| formula | functional | height of Ir above the clean surface's top atoms [Å] | displacement of Ir from the lattice site [Å] | distance from Ir to the nearest Al [Å] | distance from Ir to the nearest Rh [Å] | Bader charge of Ir [e] | largest displacement of a host atom [Å] |
|---|---|---|---|---|---|---|---|
| one iridium atom incorporated on the rhodium sublattice of RhAl at 0.2 Å below the Al/Rh-terminated (110) face | rev-vdW-DF2 | -0.19 | 0.00 | 2.50 | 2.97 | -2.38 | 0.03 |